Computed values

compound	space group	case	functional	Gd Mössbauer isomer shift with respect to a source in SmPd3 [mm/s]	quadrupolar coupling constant at the Gd nucleus [mm/s]	electric field gradient V_zz at Gd [×10²¹ V/m²]	η_Q(Gd)
RbGd2AgS4	Cmcm	155Gd Mössbauer spectrum	r2SCAN+rVV10	0.56	1.82	4.13	0.01
GdYAl6	P-6m2	gadolinium-155 Mössbauer spectra	DFT (r2SCAN)	0.54	1.60	3.63	0.03
Gd2Rh5B4	Fmmm	gadolinium-155 Mössbauer spectra	DFT (r2SCAN)	0.40	7.41	16.8	0.79
CsGdTe2	R-3m	gadolinium-155 Mössbauer spectra	r2SCAN+rVV10	0.54	0.49	1.12	0.06
GdAl22O34	P-1	gadolinium-155 Mössbauer spectra	DFT (r2SCAN)	0.61	-11.05	-25.1	0.23
GdMoO4Cl	C2/m	gadolinium-155 Mössbauer spectra	DFT (r2SCAN)	0.59	2.94	6.67	0.45
La2GdSbO7	Imma	gadolinium-155 Mössbauer spectra	DFT (r2SCAN)	0.47	10.97	24.9	0.38
BaGdAgSe3	Cmcm	155Gd Mössbauer spectrum	r2SCAN+rVV10	0.56	2.14	4.86	0.11